Calculations on Cu3ScS3 (R-3) with r2SCAN meta-GGA (remark: doubtful: it includes the strain energy of another functional's geometry) yield a heat of formation of -0.95 eV/atom. Calculations on HgMg4O5 (Immm) with PBE+D3 yield a heat of formation of -2.19 eV/atom. With DFT-LDA, we obtain for BiCuH4 (Cmmm) a heat of formation of 0.34 eV/atom. With GGA-PBE, we obtain for ZrTaTi2Si4 (Pmmm) (remark: doubtful: it includes the strain energy of another functional's geometry) a heat of formation of -0.45 eV/atom.